Calculated properties

RbTl<sub>3</sub>V<sub>2</sub>O<sub>7</sub> in P-3m1; HSE06; calculated electronic band gap: 3.28 eV
Li<sub>7</sub>AgCo<sub>8</sub>C<sub>32</sub>O<sub>32</sub> in R3m, (11-20) face, nonmagnetic calculation; r2SCAN; surface energy: 0.16 J/m2